MoNbReS8W in Pmm2, #25, -2% biaxial strain in the (010) plane; r²SCAN+D3(BJ); longest W bond length in the first coordination shell: 2.407 Å; lattice strain perpendicular to the (010) planes: 0.381 %
ZrSnS4, sheet; GLLB-SC; calculated energy band gap: 1.27 eV
NNbSiV in R3m, #160; r2SCAN meta-GGA; volume per atom: 12.5 Å³/atom
Ag2NbS6Ta in P4/m, #83, at 6 GPa; PET-OMAD-S (machine-learned potential); volume per atom: 18.5 Å³/atom